Simulation summary

monoclinic P21/c ZrO2 with 12.5% cation-site Bi doping and 3.12% of O sites vacant for charge compensation (stress-free, one quasi-random Zr28Bi4O62 cell) was studied in r²SCAN (remark: not checked against measurements), where its ⟨ε∞⟩ equals 4.97.